Simulation summary

Pt$_4$S$_7$Se (space group P3m1), atomically thin sheet, 2-layer slab by revTPSS (remark: doubtful) → IP 5.8 eV
In$_5$Ta$_6$ (space group P6$_3$/mmc), neutral In vacancy (next to 9 Ta), 44-atom host supercell, Ta-rich regime by PET-MAD-S 1.6 (machine-learned potential) → defect formation enthalpy ΔH$_f$ 3.4 eV
B$_2$FeNi (space group Pmn2$_1$) by GGA-PBEsol → formation enthalpy -0.4 eV/atom
AgZr$_2$ (space group I4/mmm) by optB88-vdW (remark: doubtful: it includes the strain energy of another functional's geometry) → formation enthalpy -0.1 eV/atom